First-principles data

1. Mo1 Ta5 W4 (No. 123): HISS volume 16.6 Å³/atom
2. L12-ordered CoPt₃, spins parallel: LDA (VWN) calculated bandgap energy 0.00 eV
3. Cs1 Cu2 F6 Rb1 (No. 97), at 4 GPa: PBEsol volume 13.6 Å³/atom
4. Cd1 Hg2 La1 (No. 225): LDA incompressibility 76 GPa